Calculated properties

Q: What does rev-vdW-DF2//r2SCAN+rVV10 give for benzene adsorbed on α-cristobalite SiO2(101) with 2.4 OSiMe3 and 2.4 OH per nm² (non-dissociative adsorption, θ = 0.61 nm⁻²) (remark: not checked against measurements; one of several forms of this termination)?
A: The adsorption energy (negative if bound) is -0.45 eV.